PdNi6 [No. 139] by r2SCAN+rVV10 => average DOS within approximately ±0.4 eV of the Fermi level 1.187 states/eV per atom, spin polarization near the Fermi level -73.90 %, maximum local spin moment 0.842 Bohr magnetons
La2Ir3PdAl4 [No. 115] by DFT (r2SCAN) => average DOS within approximately ±0.4 eV of the Fermi level 0.609 states/eV per atom
PdNi3GeSi3 [No. 146], Li_{Pd}, 1-in-4 replacement by DFT-PBEsol => average DOS within approximately ±0.4 eV of the Fermi level 0.408 states/eV per atom
Ti2Ni [No. 227], Nb_{Ni}, 1-in-8 replacement by DFT (LDA) => average DOS within approximately ±0.4 eV of the Fermi level 1.241 states/eV per atom
Nb2MoRu4Ag [P4/mmm], Cu substituting for Ag, 1 in 4 by hybrid DFT (HSE06) => average DOS within approximately ±0.4 eV of the Fermi level 0.501 states/eV per atom
W3Mo3RuIr [R3], neutral Ir vacancy, 32-atom cell by DFT (r2SCAN) => average DOS within approximately ±0.4 eV of the Fermi level 0.929 states/eV per atom
Rh3Pt [No. 139], neutral Vac_{Rh} (site 2 of 2), cell size N_atoms = 32 by hybrid DFT (HSE06) => average DOS within approximately ±0.4 eV of the Fermi level 1.021 states/eV per atom
Mg3Y3AuAgCu [P3], neutral B interstitial, 27-atom cell by DFT-PBEsol => average DOS within approximately ±0.4 eV of the Fermi level 0.744 states/eV per atom
Ti2InS [R-3m] by HISS => average DOS within approximately ±0.4 eV of the Fermi level 0.569 states/eV per atom
SrMoF6 [R-3], Bi substituting for Mo, 1 in 4 by hybrid DFT (HSE06) => average DOS within approximately ±0.4 eV of the Fermi level 0.134 states/eV per atom, spin polarization near the Fermi level 99.99 %, net spin magnetic moment per cell 5 Bohr magnetons, maximum local spin moment 1.054 Bohr magnetons
TaRuNiCu [Pmmm] by HSEsol => average DOS within approximately ±0.4 eV of the Fermi level 0.238 states/eV per atom
L12 AuCu3, Ca_{Au}, 1-in-8 replacement by rev-vdW-DF2 => average DOS within approximately ±0.4 eV of the Fermi level 0.306 states/eV per atom